Formula	Space group	System	Functional	Remark	Result
ZrRh₅Si	P4/mmm, tetragonal	palladium substituting for rhodium (11-fold site), 1 in 20	DFT-HSE06	doubtful: it includes the strain energy of another functional's geometry	substitution energy -0.06 eV
Sc2ZnAl3	P63/mmc	(10-10) surface, 9.2 Å film	SG4	-	vacuum work function 3.58 eV
ordered Cd₀.₂Zn₀.₈Te(100)	I-4, tetragonal	4.9 Å film	DFT-HSE06	-	computed direct band gap 2.720 eV
MgZn₂O₃	Pm, monoclinic	mercury substituting for zinc (site 4 of 4), 1 in 16	DFT-HSE06	doubtful: it includes the strain energy of another functional's geometry	substitution energy 3.10 eV
Ag₂InAlTe₄	I-4, tetragonal	-	DFT-HSE06	-	computed maximum bandgap in the neighbourhood of the Fermi energy 1.556 eV; computed HOMO-LUMO energy gap ΔEHL 1.556 eV
Hf₃Zr₃FeBi₂	P-62m, hexagonal	-	DFT-PBEsol	-	c33 178.2 GPa; c44 81.24 GPa; ν (Hill average) 0.273
SrMg₂Zn₂In₂(11-20)	R-3m, rhombohedral	4.6 Å film	DFT-r2SCAN	-	surface formation energy 0.69 J/m2
Cd₃Zn₄O₇	Cm, monoclinic	gallium substituting for zinc (site 1 of 4), 1 in 12	DFT-HSE06	-	computed HOMO-LUMO energy gap ΔEHL 0.000 eV
Sn₃ZnO₄	Amm2, orthorhombic	freestanding sheet, 1 layer	DFT (LDA)	doubtful	VBM depth below vacuum 5.18 eV
VCrFeSi	F-43m	neutral V-on-Fe antisite, 32-atom cell	DFT-PBEsol	-	mean outward displacement of first-shell atoms from the defect site 0.036 Å; largest displacement of a host atom 0.039 Å
IrCo3Si2	Pmc21	neutral Ir-on-Co antisite (next to 4 Si), 24-atom cell, from the pure elements	DFT-PBEsol	-	defect formation enthalpy ΔHf 0.36 eV
Au₃Sb₂(010)	Ibam, orthorhombic	17.0 Å film	DFT (LDA)	doubtful: it includes the strain energy of another functional's geometry	surface formation energy 0.72 J/m2